Na2Au3Bi5 in Ibam by r2SCAN+rVV10 (remark: with spin-orbit coupling) → energy above competing phases 143 meV/atom
Ho2MgTe4 in #227, H at an interstitial site (H(i)) by the study of a defect (r2SCAN+rVV10, against HSE06's band edges) → defect's formation energy in mid-gap, under the growth that favours it 1.63 eV
Ag2MgGeSe4 in #82, interstitial Se (Se(i)) by the study of a defect in HSE06 (with r2SCAN+rVV10's lattice and size correction) → defect's donor level by HSE06, below the conduction-band bottom 1.41 eV, defect's deepest level by HSE06, from the nearer band edge 0.27 eV
ZrTaSi in Pnma by DFT (PBEsol) → formation energy -0.78 eV per atom
L21 Pd2MnIn by DFT (r2SCAN) → formation energy -0.56 eV per atom
NaNi2S2 in #164 by DFT (r2SCAN) → formation energy -0.67 eV per atom
AgCuCdSiSe4 in #7 by r2SCAN+rVV10 → volume 23.6 Å³ per atom
MgZn4Te5 in P3m1 by hybrid DFT (HSE06) → volume 30.0 Å³ per atom